Simulation summary

Formula; Symmetry; System; Functional; Density of states N(E) averaged over approximately EF ± 0.4 eV [states/eV per atom]
Ga2Ru2LaB; P4/mmm; neutral antisite gallium on the boron sublattice, 24-atom cell; GGA-PBEsol; 0.340